ZB indium monophosphide, tin substituting for indium complexed with a missing phosphorus atom, global-minimum configuration found for each charge state by HSE → E_f(strained) − E_f(unstrained) for q = +2 at EF = E_VBM, hydrostatic ΔV/V0 = -1.5% 41 meV, E_f(strained) − E_f(unstrained) for q = +2 at EF = E_VBM, hydrostatic ΔV/V0 = +1.5% -56 meV, E_f(ε) − E_f(0) for charge state q = +2 with EF at the VBM, biaxial strain ε = -2% in the (001) plane, most favorable orientation 162 meV, E_f(ε) − E_f(0) for charge state q = +2 with EF at the VBM, biaxial strain ε = +2% in the (001) plane, most favorable orientation 155 meV, ΔE_form (-1% strain, uniaxial stress ∥ [110], q = +2, EF at VBM, most stable orientation) 110 meV, ΔE_form (+1% strain, uniaxial stress ∥ [110], q = +2, EF at VBM, most stable orientation) 44 meV
cubic indium monoarsenide in No. 216, oxygen substituting for arsenic, defect charge of +1 by HSE06 (partly with r2SCAN force constants) + T-matrix (remark: not checked against measurements; the defect's scattering is probably a little low; a charged defect's resonance can depend on the cell's size) → first (lowest) phonon-scattering resonance frequency, from phase shifts, whether sharp or broad 1.1 THz
single Mg_Sc defect 2.6 Å beneath the Sc-terminated ScSi(010) surface, cell axes ordered c < a < b by rev-vdW-DF2 (remark: this method missed its lab check on pure metals; run without spin, though it may be magnetic; reference state: run without spin, though it may be magnetic) → segregation energy relative to the equivalent site 4.8 Å below the surface (negative if this site is favored) 0.01 eV
aqueous [WO2(C4H3O5)(OH)]²⁻, distorted octahedral, singlet, ligand bound by 1 alcohol O and 2 carboxyl O; ligand, in any protonation state: L-malate by B3LYP-D4/C-PCM with no outer waters → W–O bond length to the ligand's alcohol group 1.957 Å, W–O_carboxyl bond distance 2.252 Å, bond distance between tungsten and the oxo oxygen 1.754 Å, tungsten–hydroxide bond length 1.944 Å
amorphous gallium-zinc oxide (1:1 Ga:Zn), O atom (bonded to 2 Ga and 1 Zn; 3.19 Å from the defect) at interstitial H (charge -1; as H on metal; nearest metals Zn at 1.6 Å, Ga at 2.1 Å, Ga at 2.4 Å, Zn at 3.0 Å and Zn at 3.1 Å) by r²SCAN (remark: such values missed their lab check; a learned potential made the glass; usually not the lowest form at this charge; the sign means little, as η is near 1) → NQCC C_Q for ¹⁷O -4.12 MHz, η (EFG) 1
hexagonal hafnium metal (Hf) in No. 194, (10-10)[-12-10] shear loading, all other σij = 0 by r²SCAN → shear stress based on instantaneous area at a shear strain γ of 12.2% 5.02 GPa, shear stress based on instantaneous area at a shear strain γ of 14% 4.44 GPa
lanthanum-doped cubic SrTiO3 (space group Pm-3m), 3.7% Sr-site substitution, 6.2×10²⁰ cm⁻³, neutral dopants arranged periodically, fixed undoped r2SCAN cell, without spin-orbit interaction by r²SCAN (remark: the same calculation in HSE06 missed its lab check; forms that distort the whole host were lower) → calculated energy gap change of the dopant-free host with an equal number of excess electrons in a homogeneous neutralizing background 0.052 eV, electron optical mass in the jellium-doped pure host at equal carrier density 0.717 m₀, unscreened plasma frequency of the undoped host with the same number of electrons in a jellium background 1.09 eV
TiN(111) surface with every next-layer N site occupied by NH, reaction N-Ti(C5H5)(NMe2)2* + NH3 → N-Ti(C5H5)(NH2)(NMe2)* + HNMe2 (co-reactant's ligand exchange; following N-H* + TiCp(NMe2)3 → N-Ti(C5H5)(NMe2)2* + HNMe2; the grafted Ti is bonded to one N of the surface), 0.93 nm² slab cell by transition-state theory on rev-vdW-DF2//r2SCAN+rVV10 (remark: r2SCAN+rVV10 missed its lab check on barriers; a higher saddle may lie on the way) → log10 of the surface reaction rate constant in s⁻¹, starting from the adsorbed state, at 300 °C 1.9, log10 of the surface reaction rate constant in s⁻¹, starting from the adsorbed state, at 400 °C 3.3
the gas-phase ligand exchange WO2Cl2 + BBr3 → WO2BrCl + BBr2Cl by ωB97M-V//ωB97X-D3(BJ) (remark: not checked against measurements) → ΔH of reaction at 298 K -13.5 kJ/mol, ΔG of reaction at 100 °C and 1 bar -18.7 kJ/mol, ΔG of reaction at 200 °C and 1 bar -20.1 kJ/mol, ΔG of reaction at 300 °C and 1 bar -21.5 kJ/mol, ΔG of reaction at 400 °C and 1 bar -22.8 kJ/mol
defect complex V_O + 2 H near the heterointerface of an amorphous La2O3 film on amorphous HfO2, 0.5 Å into the a-HfO2 from interface 1 by HISS (remark: one site in one model; a metastable level in HSE06; the passivant doesn't stay bonded at the defect; includes a wider rearrangement of the stack; its depth differs with its charge; the same calculation in HSE06 missed its lab check) → defect level (+4/+3) above EV of a-La2O3 3.98 eV, defect level (+3/+2) above EV of a-La2O3 1.55 eV
hexagonal AlN (layered, basal planes fixed flat) with site occupancies of 2.08% Hf (cation) and 2.08% C (anion), unstressed, disorder represented by a single Al47HfCN47 quasirandom cell by GGA-PBEsol (remark: not checked against measurements) → energy relative to the wurtzite phase 175.1 meV per formula unit
B4 zinc monoxide, antimony substituting for zinc, spin state with total moment 0 μB for defect charge +3 and 1 μB for defect charge +2, metastable form of the defect at charge +3 by r²SCAN (remark: one charge is never the lowest (negative U); such values missed their lab check) → reorganization energy in charge state +3, from the optimized geometry of charge state +2 0.77 eV, Huang–Rhys factor in charge state +3, starting from the geometry of charge state +2 15, ħΩ (charge +3, +3/+2 configuration coordinate) 48 meV, ħΩ (charge +2, +3/+2 configuration coordinate) 40 meV
reaction Ti(N(CH3)2)2Cl2* → Ti(N(CH3)2)2Cl* + Cl* on Si-terminated C54-TiSi2(111) precovered with 13.9 H per nm², simulation cell of 1.36 nm² in the surface plane by r2SCAN+rVV10//rev-vdW-DF2 (remark: the same calculation in rev-vdW-DF2 missed its lab check on clean surfaces' barriers; the surface itself rearranges; may include a further rebuilding of the surface) → forward activation barrier from the adsorbed reactant 1.09 eV
a-In–Ga–Zn–O with cation ratio In:Ga:Zn = 1:4:1, Ga atom (bonded to 4 O; 3.75 Å from the defect) at an O vacancy holding two H (charge +2; as one H on metal and a hydroxyl; the missing O was bonded to 1 In, 1 Ga and 1 Zn; nearest metals Ga at 2.0 Å, In at 2.2 Å, Zn at 2.2 Å, Ga at 3.2 Å and Ga at 3.8 Å) by r²SCAN (remark: such values missed their lab check; a learned potential made the glass) → ⁷¹Ga quadrupolar coupling constant C_Q -11.6 MHz, η (EFG) 0.36
the aqueous reaction SiF3(Si(GeH3)2(SiH3)) + H2O → SiF3(OH) + SiH(GeH3)2(SiH3), undissociated molecules at 1 mol/L in pure water, no explicit solvent by LC-ωPBE-D3(BJ)/SMD//B3LYP-D4 (remark: checked against only a few measurements) → ΔG at 25 °C -89.9 kJ/mol
clean Rh(111), band of the symmetric Rh-C stretch of CH3 bonded to two Rh (one mode per cell) at the reacting site after the step OMe* → O* + CH3* (earlier: OMe is adsorbed alone), lateral cell size 1.0 nm² by r2SCAN+rVV10 (remark: the product may have lower forms) → average bond length for the stretching mode 2.133 Å, Cartesian force constant of the bonded pair projected onto the bond axis 5.3 eV/Å²